DFT results

trigonal Li$_9$O$_4$ in P$\bar{3}$1m, no. 162
functional: r2SCAN
volume: 8.5 Å³/atom

orthorhombic Ca$_7$Bi$_3$O$_2$ in Cmmm, no. 65
functional: r2SCAN+rVV10
volume: 24.5 Å³/atom

hexagonal LuW$_2$C$_3$ in P6$_3$/mmc, no. 194
functional: r2SCAN
volume: 11.3 Å³/atom

BaIn2Se2 in R-3m
functional: rev-vdW-DF2
volume: 31.9 Å³/atom

cubic Sc$_2$Hg$_2$O in Fd$\bar{3}$m, no. 227
functional: r2SCAN+rVV10
volume: 19.5 Å³/atom

monoclinic Au$_3$ScO$_6$ in C2/m, no. 12
functional: r2SCAN
volume: 13.6 Å³/atom

rhombohedral Ca$_3$Y$_2$Te$_2$SeS$_2$ in R3m, no. 160
functional: r2SCAN
volume: 26.1 Å³/atom

rhombohedral Tl$_3$TaS$_2$ in R3m, no. 160
functional: rev-vdW-DF2
volume: 24.4 Å³/atom

Ti6MnFe14Si7 in R-3
functional: r2SCAN
volume: 11.2 Å³/atom

MoRe3C2 in P-6m2
functional: r2SCAN
volume: 11.7 Å³/atom

ZnSnF4 in Pnna
functional: r2SCAN
volume: 13.8 Å³/atom

Cu3TaTe4 in I-4c2
functional: r2SCAN
volume: 27.2 Å³/atom

monoclinic Tl$_2$La$_2$Ag$_4$ThTe$_8$ in C2/m, no. 12
functional: r2SCAN
volume: 32.9 Å³/atom

trigonal BiHg$_2$Te$_4$ in P$\bar{3}$m1, no. 164
functional: r2SCAN+rVV10
volume: 35.2 Å³/atom

tetragonal Sr$_2$CaAs$_2$ in I$\bar{4}$2d, no. 122
functional: r2SCAN+rVV10
volume: 30.2 Å³/atom

monoclinic ordered CsSn$_{0.5}$Ge$_{0.5}$Te$_2$ in C2, no. 5
functional: r2SCAN+rVV10
volume: 39.0 Å³/atom